Computed values

According to GGA-PBEsol, the band of the Sn-O stretch of OH bonded to Sn (the higher in wavenumber of 2 such; one mode per cell) at the reacting site before the step Sn-O-H* + HfCl4 → Sn-O-HfCl3* + HCl (earlier: SnCl4 binds at O-H and loses Cl as HCl, then H2O replaces the grafted group's Cl with OH, releasing HCl (three times)) on α-cristobalite SiO2(101) surface with 4.9 single silanol groups per nm² (computational cell 1.6 nm² in area) (remark: such values missed their lab check in r2SCAN+rVV10) has a harm. freq. of 611 1/cm.